| Formula | Symmetry | Case | observed | Theory | Result |
|---|---|---|---|---|---|
| BiSb$_{3}$S$_{6}$ | No. 11 | - | - | r2SCAN+rVV10 | theoretical least direct gap 1.26 eV |
| Y4C4Te | P-1 | (001) surface | - | r2SCAN+rVV10 | surface energy 0.81 J/m² |
| Ga$_{15}$CuAs$_{15}$I | No. 8 | - | - | r2SCANh | formation energy -0.42 eV per atom |
| CdCoS2 | #33 | - | - | r2SCAN+rVV10 | magnetic moment 0.00 μB per atom |
| HgCaO$_{2}$ | No. 166 | - | - | r2SCAN | formation energy -1.92 eV per atom |
| barium cyanamide (BaCN$_{2}$) | No. 166 | - | - | HSE06 | theoretical least direct gap 5.08 eV |
| Fe$_{3}$MnBAs$_{2}$ | No. 84 | - | - | r2SCAN | formation energy -0.16 eV per atom |
| bismuth oxide (Bi$_{2}$O$_{3}$) | No. 227 | (331) face | - | r2SCAN+rVV10 | surface energy 0.31 J/m² |
| ZnB6N6 | P-62m | - | - | r2SCANh | theoretical band gap 1.38 eV |
| Ga$_{5}$Ru$_{4}$Ti | No. 129 | (001) face | - | RPBE | adsorption energy of H by RPBE -0.21 eV; adsorption energy of CO by RPBE -0.34 eV; adsorption energy of H less that of CO by RPBE 0.13 eV |
| Se$_{6}$S | No. 5 | - | - | r2SCAN | density 4.14 g/cm³; energy above competing phases 9 meV/atom; cohesive energy 2.58 eV/atom |
| titanium dioxide (TiO$_{2}$) | No. 139 | - | TiO2 (phase not stated): Young's modulus = 280 GPa (typical, dense ceramic); TiO2 (rutile, P42/mnm): shear modulus = 111 GPa | r2SCAN+U | shear modulus 62 GPa; Young's modulus 169 GPa |